When the perovskite compound BaSnO3 (pseudomorphic (111) layer, equibiaxial strain -2%, crystal symmetry R-3m) is calculated with r²SCAN+rVV10 (remark: not checked against measurements), the O weight at the valence band maximum (VBM) is 0.99, the relative contribution of Sn orbitals to the CB edge is 0.70 and the relative contribution of O orbitals to the CB edge is 0.30.
We ran r²SCAN+rVV10 on a (100) superlattice of rutile TiO2 and GeO2 (1 and 3 cation planes in turn, stress-free, space group P2/m) (remark: not checked against measurements) and found that its O weight at the valence band maximum (VBM) is 0.99, its relative contribution of Ti orbitals to the CB edge is 0.66, its relative contribution of Ge orbitals to the CB edge is 0.21 and its relative contribution of O orbitals to the CB edge is 0.14.